Simulation summary

According to r2SCAN meta-GGA, Ag2ZnSnS4 in I-42m has a volume of 22.9 Å³/atom.

At the r2SCAN meta-GGA level, Ca2Pd4In3 in Cmce shows a bulk elastic modulus of 89 GPa.

According to r2SCAN+rVV10, RhTe2 in Pa-3 has an E_form of -0.45 eV per atom.

According to r2SCAN meta-GGA, LaTaN3 in C2/m has a modulus of rigidity (G) of 62 GPa and a Young's modulus E of 162 GPa.

According to HSE06 hybrid DFT, MgZr(BO3)2 in R-3 has a net magnetization of 0.00 μB/atom.

At the r2SCAN meta-GGA level, the (102) surface of Y5Cu2Bi in I4/mcm shows a surface energy σ of 1.08 J/m2.

According to r2SCAN meta-GGA, the (01-12) Sc2ZrCo9 surface in R-3m has a surface energy σ of 2.12 J/m2.

At the G₀W₀@r2SCAN (with r2SCAN's spin-orbit coupling added) level, chalcopyrite LiInTe2 shows a theoretical minimum direct band gap (G0W0+SOC) of 2.44 eV and a theoretical G₀W₀+SOC gap difference E_g(direct) − E_g(fundamental) of 0.00 eV.